Computed values

Within r2SCAN shifted to the HSE06 gap, TaGdRa2O6 (#225) is found to have a long-wavelength refractive index of 2.03, an electronic contribution to the dielectric constant of 4.14, an index of refraction at 589 nm of 2.07, an Abbe number of 38, an energy at which direct absorption first reaches 1 per micrometre of 4.97 eV and a calculated absorption onset relative to the band gap of 0.02 eV.
Within DFT-r2SCAN, Fe4MnTi (#216) is found to have a net spin moment of 1.89 μB/atom.